Calculated properties

Au1 Na1 S1 (P63/mmc, No. 194), V_S^0, 24-atom host supercell by r2SCAN (remark: doubtful) → net spin moment of the cell 0.194 μB, largest spin moment on one atom 0.024 μB
Mn2O3 (Ia-3), neutral O vacancy, 40-atom cell by optB86b-vdW+U → net spin moment of the cell 66 μB, largest spin moment on one atom 4.355 μB
CZTS (I-42m, No. 121), Ti_Cu, 1-in-8 replacement by r2SCAN (remark: doubtful: the moment doesn't fit the electron count, so bands are partly filled on this k-mesh) → net spin moment of the cell 1.626 μB, largest spin moment on one atom 1.238 μB
LiAgAl2S4 (I-4), As substituting for S, 1 in 16 by r2SCAN+D3(BJ)-ATM → net spin moment of the cell 1 μB, largest spin moment on one atom 0.342 μB
CaI2 (R-3m), neutral Ca vacancy, 36-atom cell by r2SCAN+D3(BJ) → net spin moment of the cell 2 μB, largest spin moment on one atom 0.258 μB
disilicon dinitride oxide (Cmc21, No. 36), Sb_O, with 25% antimony by r2SCAN+D3(BJ) → net spin moment of the cell 1 μB, largest spin moment on one atom 0.357 μB
Bi1 Mg1 O3 (R3, No. 146), Li_Mg (site 1 of 2), 1-in-8 replacement by LDA (remark: doubtful) → net spin moment of the cell 0.001 μB, largest spin moment on one atom 0.000 μB
Cu2 Hg1 Sn1 Te4 (I-42m, No. 121), Ru_Sn, 1-in-4 replacement by r2SCAN+rVV10 → net spin moment of the cell 0.000 μB, largest spin moment on one atom 0.000 μB
Cs2 Sb2 Sn1 (C2/c, No. 15), Se_Sb, 1-in-12 replacement by r2SCAN → net spin moment of the cell 1 μB, largest spin moment on one atom 0.135 μB
K2 N6 Ni1 O12 Pb1 (Fm-3, No. 202), V_N^0, 44-atom host supercell by r2SCAN+rVV10 → net spin moment of the cell 5 μB, largest spin moment on one atom 1.519 μB
Cd1 Pb2 Te3 (P-3m1, No. 164), V_Te^0 (next to 3 Cd and 3 Pb), 24-atom host supercell by LDA → net spin moment of the cell 0.000 μB, largest spin moment on one atom 0.000 μB
Cd1 S7 Zn6 (C2, No. 5), V_Zn^0 (site 3 of 3), 28-atom host supercell by r2SCAN+D3(BJ)-ATM (remark: doubtful: the moment doesn't fit the electron count, so bands are partly filled on this k-mesh) → net spin moment of the cell 1.355 μB, largest spin moment on one atom 0.204 μB